DFT results

Compound & Symmetry & System & Functional & Remark & Result & lab value \\
\hline
CuGaSi2O6 & R3 & neutral O vacancy (next to 1 Ga and 2 Si), 40-atom cell, from the pure elements & PBEsol+D3(BJ) & doubtful: it includes the strain energy of another functional's geometry & formation energy 4.8 eV & - \\
MnCu$_{2}$In & Fm-3m, cubic & Ti dopant on a Mn site ($\mathrm{Ti_{Mn}}$), substitution level 1/8 & r2SCAN & - & lattice constant a 6.182 Å; mean distance from the doped site to its 8 nearest neighbours 2.685 Å; change in volume per atom 0.691 % & - \\
Be$_{2}$Si$_{2}$AsP$_{3}$ & C2, monoclinic & - & HSE06 & - & bulk modulus 97 GPa & - \\
In$_{5}$GaAs$_{2}$Sb$_{4}$ & P1, triclinic & Ge dopant on an As site ($\mathrm{Ge_{As}}$), substitution level 1/6 & HSE06 & - & theoretical gap between filled and empty levels 0.000 eV & - \\
TiMo & Pmmn & neutral Ti-on-Mo antisite (8-fold site), 32-atom cell, Ti-rich & PBEsol & - & formation energy 0.3 eV & - \\
MnPtSe$_{4}$ & C2/m, monoclinic & ultrathin sheet, 2 ML & TM & not the ground state & largest spin moment on one atom 3.072 μB & - \\
Na2MgCoF6 & R3 & - & HSE06 & - & elastic constant C44 38.72 GPa; largest spin moment on one atom 2.736 μB; Poisson's ratio (Hill average) 0.297; longitudinal speed of sound in a polycrystal 6.014 km/s; transverse speed of sound in a polycrystal 3.232 km/s; elastic Debye temperature 470.4 K & - \\
BaLa$_{2}$S$_{4}$ & I-42d, tetragonal & Sr dopant on a Ba site ($\mathrm{Sr_{Ba}}$), substitution level 1/4 & WC & - & theoretical widest gap near the Fermi level 2.047 eV; theoretical gap between filled and empty levels 2.047 eV & - \\
Ti$_{3}$RhIr$_{8}$ & P2/m, monoclinic & - & PBEsol & - & volume 14 Å³/atom & - \\
Pd$_{6}$AuIn$_{8}$ & R-3, rhombohedral & - & r2SCAN & - & lattice constant a 7.884 Å; lattice constant c 16.56 Å; density 9.804 g/cm³; mean distance to the nearest neighbour 2.739 Å; shortest distance between two atoms 2.727 Å & - \\
Cu3Au-type NbIr$_{3}$ & - & W dopant on a Nb site ($\mathrm{W_{Nb}}$), substitution level 1/8 & OFR2 & - & substitution energy 1.3 eV & - \\
Ta$_{2}$Pd & Fmmm, orthorhombic & - & rev-vdW-DF2 & - & density of states within about 0.2 eV of the Fermi level 0.762 states/eV per atom; mean Fermi velocity 4.585 10⁵ m/s & - \\
PtCu$_{6}$(10-11) surface & R-3m, rhombohedral & d$_{slab}$ = 6.9 Å & r2SCAN & - & surface energy 1.7 J/m2 & - \\
NiPo(10-10) surface & P6$_{3}$/mmc, hexagonal & d$_{slab}$ = 14.4 Å & HSE12s & - & work function 4.5 eV & - \\
Ag$_{4}$TeO$_{4}$S & P2$_{1}$3, cubic & I dopant on a S site ($\mathrm{I_{S}}$), substitution level 1/4 & PBEsol & doubtful & net spin moment of the cell 0.400 μB; largest spin moment on one atom 0.055 μB & - \\
ScAgF$_{4}$(010) surface & P2$_{1}$/c, monoclinic & d$_{slab}$ = 12.9 Å & AM05 & - & theoretical band gap 2.5 eV & - \\
Sc3AlSe4Te2 & C2 & - & r2SCAN & - & hole mass (harmonic mean over directions) 0.293 m_e; shear modulus (Hill average) 28.47 GPa; Young's modulus (Hill average) 71.27 GPa; highest zone-centre vibration of the computed cell 300.7 cm⁻¹; energy of mixing from Sc2Se2Te and Al2Se2Te in the Immm structure 22.15 meV/atom; Poisson's ratio (Hill average) 0.252 & - \\
Mn$_{3}$Ru$_{2}$CoAs$_{3}$(010) surface & Amm2, orthorhombic & d$_{slab}$ = 11.0 Å & r2SCAN & - & surface energy 1.5 J/m2 & - \\
SrSnS3 & R-3 & Sb substituting for Sn, 1 in 6 & r2SCAN & - & net spin moment of the cell 1 μB; largest spin moment on one atom 0.157 μB & - \\
MgYAu$_{2}$ & P4/mmm, tetragonal & - & PET-OMat-S (machine-learned potential) & - & formation energy -0.7 eV/atom & - \\
In$_{2}$Te(010) surface & Cmcm, orthorhombic & d$_{slab}$ = 12.9 Å & r2SCAN+SOC & - & density of states within about 0.2 eV of the Fermi level 0.337 states/eV per atom & - \\
rhombohedral BiFeO3 & R3c & Sc substituting for Fe, 1 in 8 & r2SCAN & - & substitution energy -5.1 eV & - \\
Hf$_{2}$ZnIn & - & film, in (110) orientation,, around 8 Å in thickness & PBEsol & - & work function 4.0 eV & - \\
Hf$_{4}$ZrC$_{5}$ & I4/mmm, tetragonal & - & HSE06 & - & theoretical band gap 0.0 eV & - \\
ZrAu2 & - & (100) film, about 7 Å thick, with Cu for the outermost Au & r2SCAN & doubtful & work function 3.7 eV & - \\
LaHfNbN3 & P21/m & (100) surface, 16.7 Å film & HSE03 & - & density of states within about 0.2 eV of the Fermi level 0.314 states/eV per atom & - \\
NbPtS4 & P-3m1 & Cl substituting for S (next to 3 Nb), 1 in 16 & r2SCAN+D3(BJ) & - & density of states within about 0.4 eV of the Fermi level 0.305 states/eV per atom & - \\
Zr$_{2}$Co$_{2}$Au(101) surface & P4/mbm, tetragonal & d$_{slab}$ = 10.3 Å & r2SCAN & - & mean distance to the nearest neighbour 2.521 Å; distance between the film's outermost nuclei 9.477 Å; shortest distance between two atoms 2.373 Å & - \\
BaSnCuSe$_{3}$(001) surface & P2$_{1}$/m, monoclinic & d$_{slab}$ = 8.6 Å & v2-sregTM & - & work function 4.8 eV & - \\
HgTeCl & P-1, triclinic & ultrathin sheet, 1L nanosheet & GW (G0W0@r2SCAN) & - & theoretical smallest direct gap 3.043 eV & - \\
Cu$_{8}$Al & - & film, in (100) orientation,, ~8 Å thick ({110} of the parent cubic lattice), outermost Cu replaced by Ag & HSE06 & doubtful & density of states within about 0.2 eV of the Fermi level 0.251 states/eV per atom & - \\
Ca$_{3}$N$_{2}$(100) surface & C2/m, monoclinic & d$_{slab}$ = 19.4 Å & PBEsol & - & theoretical band gap 0.6 eV & bulk Ca3N2 (α, anti-bixbyite, Ia-3): band gap 1.55 eV \\